Calculated properties

the reaction in which H$_{2}$O$_{2}$ in water oxidizes the germanium–silicon bond of the SiGe model cluster GeH(OH)$_{2}$-SiH$_{3}$ (explicit solvation by 3 extra waters, 1 molar etchant, oxidation in more than one elementary step) was studied in ωB97M-V/SMD//B3LYP-D4 (remark: this method missed its lab check), where its electronic energy ΔE of transition state 1 (2 hydrogen transfers and Si–O bond formation) referenced to the free reactants equals 24.7 kJ/mol and its electronic energy of the second saddle point (Ge-Si breaking) relative to the separated-reactant asymptote equals 19.4 kJ/mol.